Computed values

Crystal  Symmetry  Functional  Remark  net magnetic moment μ [μB per atom]  observed
FeGdO3 perovskite  -  r²SCAN+U  the magnetic order is undecided  0.00  saturation moment per atom = 0.0098 μB (orthoferrite, in a saturating field, weak ferromagnetic moment of canted antiferromagnet)
cubic Laves phase Pd2Sr  Fd-3m, No. 227  r²SCAN  -  0.00  -
Ti2CaBaO6  I4mm, No. 107  r²SCANh  -  0.00  -
Ni4Sc4Ge7  I4/mmm, No. 139  r²SCAN  -  0.00  -
HfTiZnN  Cmcm  r²SCAN  -  0.00  -
ordered CdSe0.5S0.5  I-42d, No. 122  HSE06+D3  -  0.00  -
AlGaCu2Te4  I-4, No. 82  r²SCAN  -  0.00  -
Zr2HfC2  Fddd, No. 70  r²SCAN  -  0.00  -
PbAl2O5  Cmcm  r²SCANh  -  0.00  -
HfOs  Pm-3m  r²SCAN  -  0.00  -
Ni3InSnSe2  R-3m  PBEsol  -  0.00  -
tetragonal double perovskite TaHoBa2O6  -  r²SCAN  4f moments left out  0.00  -
ZrSiSe  P4/nmm, No. 129  r²SCAN  -  0.00  -
TaMnCu6Se8  F-43m, No. 216  r²SCAN  -  0.00  -
Fe3Sr2O3Se2  Pbam, No. 55  r²SCAN  -  0.00  -
ZrY5N4  C2/m, No. 12  r²SCAN  -  0.00  -
SrSCl  Immm  r²SCAN+U  -  0.00  -
Be2TlRb3F8  P-3m1, No. 164  r²SCAN0  -  0.00  -
Sn3GaSr4  Amm2, No. 38  r²SCAN  -  0.00  -
PbTlPd  Fmmm, No. 69  r²SCAN  -  0.00  -
PbTe2  R-3m, No. 166  optB86b-vdW  -  0.00  -
fergusonite NbLaO4  C2/c, No. 15  r²SCAN+rVV10  -  0.00  -
CsCl-type CaHg  Pm-3m  r²SCAN  -  0.00  -
In2BaGe2  P-3m1, No. 164  PBEsol  -  0.00  -
Tl3HgEr5  P6_3/mcm, No. 193  r²SCAN  4f moments left out  0.00  -
TaAgCs2S4  Fddd, No. 70  r²SCAN+rVV10  -  0.00  -
Au6Sr2Ge3  R-3c, No. 167  r²SCAN  -  0.00  -
Al3Hf3N  Fd-3m, No. 227  r²SCAN  -  0.00  -
ordered BeTe0.5Se0.5  I-42d, No. 122  HSE06  -  0.00  -
RbCuZrTe3  Cmcm  r²SCAN  -  0.00  -
Ni16La7  I-42m, No. 121  r²SCAN  -  0.00  -
Ga4ZnCu  I4/mcm, No. 140  r²SCAN  -  0.00  -